Computed values

MnPtCoSn [F-43m] / DFT-PBEsol / ΔE_f: -0.17 eV atom⁻¹
CsNbS3 [Amm2] / RPA@r²SCAN (remark: doubtful: it includes the strain energy of another functional's geometry) / ΔE_f: -1.25 eV atom⁻¹